Within HSE06 band edges on the r2SCAN+rVV10 line-up, a shorted capacitor of polar (Pca21) Hf0.5Zr0.5O2 (001) between Hf-ended HfN(111) electrodes (8 cation planes thick, ordered alloy, rock-salt HfN strained to fit the film, abrupt single-domain model, polarization counted from cubic fluorite) (remark: this method missed its lab check; the electrode is strained by up to 5.3%; the film became distorted at an interface) is found to have an electron Schottky barrier height with polarization pointing away from the interface of 1.29 eV, a Φ_n (P pointing toward the interface) of 0.95 eV, a hole Schottky barrier height with polarization pointing away from the interface of 4.45 eV and a hole Schottky barrier height with polarization pointing toward the interface of 4.79 eV.
a short-circuited ZrB2(0001)/ZrO2(001)/ZrB2(0001) capacitor with a polar Pca2_1 film and B-terminated electrodes (8 cation layers, mismatch taken up by straining the AlB2-type ZrB2, abrupt interfaces, no domain walls, P = 0 taken at cubic fluorite) was studied in PBEsol with a finer k-mesh on r2SCAN+rVV10 geometries (remark: the same calculation in HSE06 missed its lab check), where its electron Schottky barrier height with polarization pointing away from the interface equals 1.48 eV, its Φ_n (P pointing toward the interface) equals 1.60 eV, its hole Schottky barrier height with polarization pointing away from the interface equals 2.41 eV and its hole Schottky barrier height with polarization pointing toward the interface equals 2.29 eV.
Within PBEsol on r2SCAN+rVV10 geometries, a polar o-phase (Pca21) HfO2 (111) layer between two grounded Al (111) contacts (MFM stack with abrupt interfaces, single-domain FE of 6 cation layers, FCC aluminum strained to the FE lattice, P counted from nonpolar cubic fluorite) (remark: the same calculation in HSE06 missed its lab check) is found to have an electron Schottky barrier height with polarization pointing away from the interface of 1.07 eV, a Φ_n (P pointing toward the interface) of 1.22 eV, a hole Schottky barrier height with polarization pointing away from the interface of 3.31 eV and a hole Schottky barrier height with polarization pointing toward the interface of 3.15 eV.
a short-circuited CoSi2(001)/AlN(0001)/CoSi2(001) capacitor with a wurtzite film and Si-terminated electrodes (8 cation monolayers, fluorite-structured CoSi2 epitaxially strained to the film, atomically sharp interfaces, single domain) was studied in LDA on r2SCAN+rVV10 geometries (remark: the same calculation in HSE06 missed its lab check; an electrode reconstructed), where its electron Schottky barrier height with polarization pointing away from the interface equals 1.23 eV, its Φ_n (P pointing toward the interface) equals 2.28 eV, its hole Schottky barrier height with polarization pointing away from the interface equals 3.12 eV and its hole Schottky barrier height with polarization pointing toward the interface equals 2.07 eV.
(0001)-oriented wurtzite GaN between shorted (111)-oriented copper electrodes (8-cation-plane slab, fcc Cu epitaxially strained to the slab, atomically abrupt contacts, no domain walls) was studied in LDA on r2SCAN+rVV10 geometries (remark: the same calculation in HSE06 missed its lab check; in GaN, electron barriers came out too high and hole barriers too low), where its electron Schottky barrier height with polarization pointing away from the interface equals 0.89 eV, its Φ_n (P pointing toward the interface) equals 0.95 eV, its hole Schottky barrier height with polarization pointing away from the interface equals 1.08 eV and its hole Schottky barrier height with polarization pointing toward the interface equals 1.02 eV.
(0001)-oriented wurtzite AlN between shorted (110)-oriented iridium electrodes (8-cation-plane slab, fcc Ir epitaxially strained to the slab, atomically abrupt contacts, no domain walls) was studied in HSE06 band edges on the r2SCAN+rVV10 line-up (remark: this method missed its lab check), where its electron Schottky barrier height with polarization pointing away from the interface equals 3.43 eV, its Φ_n (P pointing toward the interface) equals 2.89 eV, its hole Schottky barrier height with polarization pointing away from the interface equals 2.22 eV and its hole Schottky barrier height with polarization pointing toward the interface equals 2.76 eV.
Within r2SCAN+rVV10, a short-circuited CoSi2(001)/HfO2(001)/CoSi2(001) capacitor with a ferroelectric Pca2_1 film and Co-terminated electrodes (thickness = 8 cation planes, misfit strain applied to the fluorite-type CoSi2 electrodes, abrupt interfaces and a single domain assumed, polarization w.r.t. nonpolar cubic fluorite) (remark: the same calculation in HSE06 missed its lab check; the electrode is strained by up to 5.6%) is found to have an electron Schottky barrier height with polarization pointing away from the interface of 1.92 eV, a Φ_n (P pointing toward the interface) of 3.17 eV, a hole Schottky barrier height with polarization pointing away from the interface of 3.12 eV and a hole Schottky barrier height with polarization pointing toward the interface of 1.87 eV.
Within PBEsol with a finer k-mesh on r2SCAN+rVV10 geometries, a shorted capacitor of wurtzite Al0.75Y0.25N (0001) between Si-ended CoSi2(111) electrodes (8 cation planes thick, ordered alloy with zigzag chains of the rarer cation, fluorite-type CoSi2 strained to fit the film, abrupt single-domain model) (remark: the same calculation in HSE06 missed its lab check; an electrode reconstructed) is found to have an electron Schottky barrier height with polarization pointing away from the interface of 0.67 eV, a Φ_n (P pointing toward the interface) of 1.13 eV, a hole Schottky barrier height with polarization pointing away from the interface of 2.07 eV and a hole Schottky barrier height with polarization pointing toward the interface of 1.60 eV.
a shorted capacitor of monoclinic (P21/c) Hf0.5Zr0.5O2 (001) between Mo(110) electrodes (8 cation planes thick, ordered alloy, clamped to the polar phase's lattice, twofold axis a along the polar phase's long axis, bcc Mo strained to fit the film, abrupt single-domain model) was studied in TASK on r2SCAN+rVV10 geometries (remark: the same calculation in HSE06 missed its lab check), where its electron barrier height averaged over both interfaces equals 1.41 eV and its (Φ_p,top + Φ_p,bottom)/2 equals 3.73 eV.
Within HSE06 band edges on the r2SCAN+rVV10 line-up, a tetragonal P4mm KNbO3(001) slab between two TiN(001) contacts held at the same potential (17 cation planes thick, ending in KO, rock-salt TiN strained to fit the film, abrupt single-domain model, polarity named as it started) (remark: this method missed its lab check; the electrode is strained by up to 6.0%; the film lost most of its polarization as it relaxed; carriers spilled into the film in r2SCAN+rVV10, so barriers and fields reflect a pinned band edge, not the interface; rough, as the potential in the film isn't linear) is found to have an electron Schottky barrier height with polarization pointing away from the interface of -0.26 eV, a Φ_n (P pointing toward the interface) of -0.24 eV, a hole Schottky barrier height with polarization pointing away from the interface of 3.14 eV and a hole Schottky barrier height with polarization pointing toward the interface of 3.12 eV.
Within RPBE on r2SCAN+rVV10 geometries, a shorted metal/AlN/metal structure ((0001)-oriented wurtzite film, Ru(0001) electrodes) (10 cation planes thick, hcp Ru strained to fit the film, abrupt single-domain model) (remark: the same calculation in HSE06 missed its lab check; sensitive to the k-mesh) is found to have an electron Schottky barrier height with polarization pointing away from the interface of 2.60 eV, a Φ_n (P pointing toward the interface) of 2.80 eV, a hole Schottky barrier height with polarization pointing away from the interface of 1.74 eV and a hole Schottky barrier height with polarization pointing toward the interface of 1.54 eV.
a shorted capacitor of tetragonal (P4mm) PbTiO3 (001) between Pt(001) electrodes (17 cation planes thick, ending in TiO2, fcc Pt strained to fit the film, abrupt single-domain model, with Hf in place of all the outermost cations at its top interface, polarized away from the top interface) was studied in HSE06 band edges on the r2SCAN+rVV10 line-up (remark: this method missed its lab check), where its electron Schottky barrier height with polarization pointing away from the interface equals 1.04 eV, its Φ_n (P pointing toward the interface) equals 1.00 eV, its hole Schottky barrier height with polarization pointing away from the interface equals 1.90 eV and its hole Schottky barrier height with polarization pointing toward the interface equals 1.94 eV.
tetragonal (P4mm) BaTiO3(001) sandwiched between RuO2-terminated SrRuO3(001) electrodes under short-circuit conditions (17 cation planes thick, ending in BaO, cubic perovskite SrRuO3 strained to fit the film, abrupt single-domain model, with La in place of all the outermost cations at its top interface, polarized away from the top interface) was studied in PBEsol with a finer k-mesh on r2SCAN+rVV10 geometries (remark: the same calculation in HSE06 missed its lab check; sensitive to spin; a band edge is near the Fermi level in r2SCAN+rVV10, so carriers may spill into the film), where its electron Schottky barrier height with polarization pointing away from the interface equals 0.22 eV, its Φ_n (P pointing toward the interface) equals 0.00 eV, its hole Schottky barrier height with polarization pointing away from the interface equals 1.60 eV and its hole Schottky barrier height with polarization pointing toward the interface equals 1.82 eV.
Within RPBE on r2SCAN+rVV10 geometries, (0001)-oriented wurtzite GaN between shorted (110)-oriented tungsten electrodes (8 cation planes thick, bcc W strained to fit the film, single domain) (remark: the same calculation in HSE06 missed its lab check; an interface reacted; a band edge is near the Fermi level in r2SCAN+rVV10, so carriers may spill into the film; in GaN, electron barriers came out too high and hole barriers too low) is found to have an electron Schottky barrier height with polarization pointing away from the interface of 0.12 eV, a Φ_n (P pointing toward the interface) of 1.13 eV, a hole Schottky barrier height with polarization pointing away from the interface of 1.88 eV and a hole Schottky barrier height with polarization pointing toward the interface of 0.87 eV.
Within spin-polarized r2SCAN+rVV10 on geometries relaxed without spin, a shorted capacitor of polar (Pca21) Hf0.5Zr0.5O2 (001) on Ti-ended TiN(111) and under W(110) (8 cation planes thick, ordered alloy, rock-salt TiN and bcc W strained to fit the film, abrupt single-domain model, polarization counted from cubic fluorite, polarized toward the top interface) (remark: the same calculation in HSE06 missed its lab check) is found to have an electron Schottky barrier height with polarization pointing away from the interface of 1.18 eV, a Φ_n (P pointing toward the interface) of 1.96 eV, a hole Schottky barrier height with polarization pointing away from the interface of 3.46 eV and a hole Schottky barrier height with polarization pointing toward the interface of 2.67 eV.
Within TASK on r2SCAN+rVV10 geometries, (0001)-oriented wurtzite AlN between shorted (111)-oriented aluminum electrodes (8-cation-plane slab, fcc Al epitaxially strained to the slab, atomically abrupt contacts, no domain walls) (remark: the same calculation in HSE06 missed its lab check; an electrode reconstructed) is found to have an electron Schottky barrier height with polarization pointing away from the interface of 2.99 eV, a Φ_n (P pointing toward the interface) of 3.14 eV, a hole Schottky barrier height with polarization pointing away from the interface of 3.03 eV and a hole Schottky barrier height with polarization pointing toward the interface of 2.88 eV.
a short-circuited TiN(111)/Al0.67Sc0.33N(0001)/TiN(111) capacitor with a wurtzite film and Ti-terminated electrodes (8 cation planes thick, ordered alloy with zigzag chains of the rarer cation, rock-salt TiN strained to fit the film, single domain, with 1/3 N added for each outermost cation at its top interface, polarized away from the top interface) was studied in TASK on r2SCAN+rVV10 geometries (remark: the same calculation in HSE06 missed its lab check; the electrode is strained by up to 5.6%; an interface reacted; carriers spilled into the film in r2SCAN+rVV10, so barriers and fields reflect a pinned band edge, not the interface), where its electron Schottky barrier height with polarization pointing away from the interface equals -0.25 eV, its Φ_n (P pointing toward the interface) equals 2.13 eV, its hole Schottky barrier height with polarization pointing away from the interface equals 4.35 eV and its hole Schottky barrier height with polarization pointing toward the interface equals 1.98 eV.
Within r2SCAN+rVV10, a wurtzite-phase GaN(0001) film with top and bottom RuAl(110) electrodes shorted together (monodomain ferroelectric 8 cation layers thick, CsCl-type RuAl constrained to its in-plane lattice, abrupt interfaces) (remark: the same calculation in HSE06 missed its lab check; the electrode is strained by up to 7.6%; in GaN, electron barriers came out too high and hole barriers too low) is found to have an electron Schottky barrier height with polarization pointing away from the interface of 0.88 eV, a Φ_n (P pointing toward the interface) of 1.29 eV, a hole Schottky barrier height with polarization pointing away from the interface of 1.43 eV and a hole Schottky barrier height with polarization pointing toward the interface of 1.03 eV.
(0001)-oriented wurtzite Al0.67Sc0.33N between shorted (111)-oriented platinum electrodes (8 cation planes thick, ordered alloy with zigzag chains of the rarer cation, at +1% biaxial strain, fcc Pt strained to fit the film, abrupt single-domain model) was studied in PBEsol on r2SCAN+rVV10 geometries (remark: the same calculation in HSE06 missed its lab check), where its electron Schottky barrier height with polarization pointing away from the interface equals 1.44 eV, its Φ_n (P pointing toward the interface) equals 1.63 eV, its hole Schottky barrier height with polarization pointing away from the interface equals 1.16 eV and its hole Schottky barrier height with polarization pointing toward the interface equals 0.97 eV.
Within LDA on r2SCAN+rVV10 geometries, a shorted FeCAP made of (111)-oriented Pca21 Hf0.5Zr0.5O2 and Ru(0001) electrodes (6 cation planes thick, ordered alloy, hcp Ru strained to fit the film, abrupt single-domain model, polarization counted from cubic fluorite, with La in place of all the outermost cations and 1/2 O removed for each outermost cation at its top interface, polarized away from the top interface) (remark: the same calculation in HSE06 missed its lab check) is found to have an electron Schottky barrier height with polarization pointing away from the interface of 2.11 eV, a Φ_n (P pointing toward the interface) of 1.63 eV, a hole Schottky barrier height with polarization pointing away from the interface of 1.83 eV and a hole Schottky barrier height with polarization pointing toward the interface of 2.30 eV.
a shorted FeCAP made of (001)-oriented Pca21 ZrO2 and Re(0001) electrodes (8-cation-layer monodomain film, sharp interfaces, hcp Re electrodes strained to the film lattice, P referenced to cubic fluorite) was studied in RPBE on r2SCAN+rVV10 geometries (remark: the same calculation in HSE06 missed its lab check; the electrode is strained by up to 6.0%), where its electron Schottky barrier height with polarization pointing away from the interface equals 1.33 eV, its Φ_n (P pointing toward the interface) equals 1.88 eV, its hole Schottky barrier height with polarization pointing away from the interface equals 2.64 eV and its hole Schottky barrier height with polarization pointing toward the interface equals 2.09 eV.
a short-circuited ZrN(111)/Al0.75Sc0.25N(0001)/ZrN(111) capacitor with a wurtzite film and N-terminated electrodes (8-cation-layer film, minority cations ordered in zigzag chains, rocksalt ZrN electrodes strained to the film lattice, monodomain) was studied in RPBE on r2SCAN+rVV10 geometries (remark: the same calculation in HSE06 missed its lab check; an electrode reconstructed; an interface reacted), where its electron Schottky barrier height with polarization pointing away from the interface equals 2.74 eV, its Φ_n (P pointing toward the interface) equals 2.21 eV, its hole Schottky barrier height with polarization pointing away from the interface equals 0.79 eV and its hole Schottky barrier height with polarization pointing toward the interface equals 1.32 eV.
Within TASK on r2SCAN+rVV10 geometries, tetragonal (P4mm) PbTiO3(001) sandwiched between RuO2-terminated SrRuO3(001) electrodes under short-circuit conditions (abrupt interfaces, cubic perovskite SrRuO3 strained to match a single-domain, PbO-terminated film of 17 cation planes, biaxial film strain -2%) (remark: the same calculation in HSE06 missed its lab check; sensitive to spin; carriers spilled into the film in r2SCAN+rVV10, so barriers and fields reflect a pinned band edge, not the interface) is found to have an electron Schottky barrier height with polarization pointing away from the interface of 1.87 eV, a Φ_n (P pointing toward the interface) of -0.27 eV, a hole Schottky barrier height with polarization pointing away from the interface of 0.70 eV and a hole Schottky barrier height with polarization pointing toward the interface of 2.84 eV.
a shorted capacitor of polar (Pca21) Hf0.5Zr0.5O2 (001) between Ta(110) electrodes (8 cation planes thick, ordered alloy, bcc Ta strained to fit the film, abrupt single-domain model, polarization counted from cubic fluorite) was studied in LDA on r2SCAN+rVV10 geometries (remark: the same calculation in HSE06 missed its lab check), where its electron Schottky barrier height with polarization pointing away from the interface equals 0.97 eV, its Φ_n (P pointing toward the interface) equals 1.29 eV, its hole Schottky barrier height with polarization pointing away from the interface equals 3.03 eV and its hole Schottky barrier height with polarization pointing toward the interface equals 2.71 eV.